Br1 Cl1 Pb1 (Cmmm, No. 65), 1 + 1 superlattice by PBEsol -> volume 35 Å³ per atom
Pb2CSi (P-4m2) by r²SCAN -> density of states within about 0.4 eV of the Fermi level 0.218 states/eV per atom
Al1 As1 Ga1 P1 (P-4m2, No. 115), 2 + 2 superlattice by PBEsol (remark: doubtful) -> mean electron effective mass 0.17 electron masses
Ge1 Si2 (I41/amd, No. 141) by PBEsol -> elastic constant C44 70.81 GPa, Poisson's ratio (Hill average) 0.220, Vickers hardness (empirical estimate) 8.881 GPa, longitudinal speed of sound in a polycrystal 6.921 km/s, transverse speed of sound in a polycrystal 4.146 km/s, elastic Debye temperature 496.3 K
La1 Th1 Zn4 (Pmma, No. 51), 2 + 2 superlattice by PBEsol -> formation energy -0.3 eV per atom
Ge1 Ni2 Pt2 Si3 (Pm, No. 6), 2 + 2 superlattice by LDA -> density of states within about 0.4 eV of the Fermi level 0.281 states/eV per atom
ZrSnSe2S2 (Pm), 1 + 1 superlattice by LDA -> density of states within about 0.4 eV of the Fermi level 0.215 states/eV per atom
Au1 Cu1 Pd1 (P2/m, No. 10), 1 + 1 superlattice by PET-OMat-S (machine-learned potential) -> volume 15 Å³ per atom
In1 N1 Ti2 (P63/mmc, No. 194) by PET-MAD-S 1.6 (machine-learned potential) -> formation energy -1.2 eV per atom
Bi2 Se2 Te1, freestanding sheet, two layers, turned 180°, Se over Te by PBE+D3(BJ) -> electron affinity 4.7 eV
Ta1 W2 (Fmmm, No. 69) by PBEsol -> lattice constant a 3.181 Å, lattice constant b 4.540 Å, lattice constant c 13.50 Å, density 18.70 g/cm³, mean distance to the nearest neighbour 2.727 Å, mean distance from Ta to its 8 nearest neighbours 2.776 Å
Ge4 La1 Sr1 (P6/mmm, No. 191), 2 + 2 superlattice by r²SCAN -> density of states within about 0.4 eV of the Fermi level 0.463 states/eV per atom